{"compound": "thermal ALD of CoSi2 on Si-terminated CoSi2(111) from Co(EtCp)2, then SiH3N(CH3)2", "system": "doses: 10 Pa for 2 s then 100 Pa for 10 s, with 5 s purges", "method": "a mean-field microkinetic model on RPBE//rev-vdW-DF2 (worse than guessing on published processes)", "remark": "this model missed its lab check; growth from the precursor alone may be false; the model has no sink for the precursor's carbon, so any that stays limits growth; no growth of CoSi2; that may be false, as this functional puts deposition too far uphill", "net Co growth per cycle (400 °C) [atoms/nm²]": 0.00, "net Si growth per cycle (400 °C) [atoms/nm²]": 0.00}